DFT results

## MoSi₂ (I4/mmm, #139), decohesion at a (001) layer of interstitial oxygen atoms, C11b structure, 2.44 O per nm² or 1 per 4 primitive cells of the plane, charge-neutral cell, cleaved between atomic planes 1.33 Å apart, Si-terminated on both sides
r²SCAN results
remark: not checked against measurements
change in the rigid work of separation per O atom (from the pure crystal's): -2.25 eV
peak traction (in rigid separation): 29.8 GPa
relative change in the peak traction (from the pure crystal's): -15.6 %